DFT results

We ran GGA-PBE on iron telluride in P63/mmc (remark: not the ground state; doubtful) and found that its mean Fermi velocity is 1.351 10⁵ m/s and its largest spin moment on one atom is 2.420 μB. Experiment gives FeTe (P4/nmm) an ordered moment of 2.3 μB (for Fe, approximate).
When Se in Pm-3m (+3.6% biaxial strain in the (001) plane, other dimensions held) is calculated with PBE+SOC (remark: doubtful), the mean Fermi velocity is 13.17 10⁵ m/s and the energy relative to the unstrained cell is 28.51 meV/atom.
When LuIn3 in Pm-3m is calculated with GGA-PBE (remark: doubtful), the mean Fermi velocity is 6.999 10⁵ m/s.
We ran RPBE on LaBi3 in Pm-3m (remark: doubtful) and found that its mean Fermi velocity is 7.733 10⁵ m/s.
We ran revTPSS on IrPt2 in Immm ((001) biaxial strain, ε∥ = +3%, ε⊥ = 0) and found that its mean Fermi velocity is 3.284 10⁵ m/s.
We ran optB88-vdW on LiAgAuSn in F-43m (remark: doubtful) and found that its mean Fermi velocity is 11.25 10⁵ m/s.
When Ac in Fm-3m is calculated with optB86b-vdW (remark: doubtful), the mean Fermi velocity is 3.826 10⁵ m/s.
When NiPt in P-6m2 is calculated with r²SCAN (remark: doubtful), the mean Fermi velocity is 3.006 10⁵ m/s.